First-principles data

Crystal; System; Theory; Remark; Result
bare Mo(110); "reaction RuCpEt(CO)2 → C9H9O2Ru* + H* (by C-H scission; RuCpEt(CO)2 = dicarbonyl(cyclopentadienyl)(ethyl)ruthenium), 1.12 nm² cell"; r2SCAN+rVV10; -; "Bader charge of the reacting Mo atom at the transition state 0.24 e; Bader charge of the reacting C atom at the transition state -0.34 e; Bader charge of the reacting H atom at the transition state -0.10 e"
bare (110) face of tungsten; "reaction Mo(CO)6 → Mo(CO)5* + CO* at a full inhibitor layer of pyrrole (bound by pyrrole → C4H4N* + ½ H2; 4.7 per nm²), 1.48 nm² cell"; r2SCAN+rVV10; "an unconfirmed saddle; the inhibitors move aside, over an unknown barrier"; "Bader charge of the reacting Mo atom at the transition state 1.43 e; Bader charge of the reacting C atom at the transition state 0.30 e"
β-Si3N4(0001) with 6.0 OH and 6.0 NH per nm², carrying the product of O-H* + MoF6 → O-MoF5* + HF; reaction MoF5* + H2 → MoHF4* + HF, 1.50 nm² cell; r2SCAN+rVV10; the slab has a lower form; "Bader charge of the reacting Mo atom at the transition state 3.00 e; Bader charge of the reacting F atom at the transition state -0.65 e"
a-SiO2 with a surface OH coverage of 4.1 per nm²; reaction O-H* + MoOF4 → O-MoF4(OH)*, 1.45 nm² cell; r2SCAN+rVV10; "one patch of a glass that a learned potential made; the slab has a lower form"; Bader charge of the reacting Mo atom at the transition state 3.10 e